Calculated properties

Calculations on BCLuOs₂ [Cmcm, orthorhombic] with r2SCAN yield a net spin moment of 0.00 μB per atom. With r2SCAN, we obtain for the (211) surface of Ac [Fm-3m] a vacuum work function of 2.86 eV. With r2SCAN+rVV10, we obtain for the (100) surface of Ba3PdO [Pnma] a surface energy per unit area of 0.46 J/m^2. Calculations on FORh [P2₁3, cubic] with r2SCAN yield a net spin moment of 0.00 μB per atom. Calculations on the +1%-strained HO–Si–Si(O)–Br dimer configuration with PBE yield an energy cost of strain and steric crowding of 0.92 eV per dimer and an ionization potential of 4.97 eV. Calculations on a H₂HgZr₂(0 0 1) slab [I4/mmm, tetragonal] with r2SCAN+rVV10 yield a surface energy per unit area of 1.99 J/m^2. With HSE (33% exact exchange), we obtain for AlN doped to 10^16 cm⁻³ with magnesium and grown at 1400 °C in 10^−6.5 bar of hydrogen with the anion chemical potential a fraction 0.77 of the way from the anion-poor to the anion-rich limit (remark: hydrogen from H2 or its compound with the anion, whichever gives it the lower chemical potential) an acceptor binding energy of 0.908 eV. Calculations on Gd3O4I [I-4m2] with a learned potential, on slabs that it relaxed and DFT didn't yield an area-weighted surface energy of the Wulff shape (MLIP-relaxed slabs, no DFT relaxation) of 0.65 J/m^2, an area fraction of the dominant facet family in the Wulff shape (MLIP-relaxed slabs, no DFT relaxation) of 44 %, an equilibrium morphology flatness from MLFF-optimised slabs without DFT re-optimisation of 2.24, an equilibrium crystal shape (ECS) elongation from MLFF-relaxed slabs without DFT relaxation of 1 and a sphericity of the equilibrium crystal shape from slabs relaxed with a machine-learning potential rather than DFT of 0.83.